DFT results

HSE06@PBE gives a (112̄0) slab of rhombohedral Cs₂BrCl (R3̄m, #166) (7.5 Å film) an electron affinity (EA) of 1.26 eV. HSE06@PBE predicts that a (100) slab of orthorhombic HfGeO₄ (Cmmm, #65) (9.7 Å film) has an electron affinity (EA) of 6.48 eV. HSE06@PBE predicts that a 2D sheet of monoclinic Sb₄S₃Se₃ (P2/m, #10) (1 layer) has an electron affinity (EA) of 4.75 eV. revPBE predicts that a (112̄0) slab of trigonal Al₂NP (P3m1, #156) (3.5 Å film) has an electron affinity (EA) of 2.96 eV.